At the r²SCAN+rVV10 level, tetragonal Pt$_{12}$FeHf$_3$ [P4/mmm, No. 123] shows an electronic density of states near the Fermi level (within about 0.4 eV) of 0.387 states/eV per atom, a DOS spin polarization near E$_F$ of -24.40 % and a largest local magnetic moment (spin contribution) of 3.710 μ_B.